Calculated properties

compound	space group	functional	result
trigonal Ga1 In2 S1 Se2	P3m1	r2SCAN+D3(BJ)	effective mass of electrons 0.14 m0
tetragonal Al3 Cu1 Mn2	P4/mmm	WC	magnetic moment per atom 0.70 μ_B/atom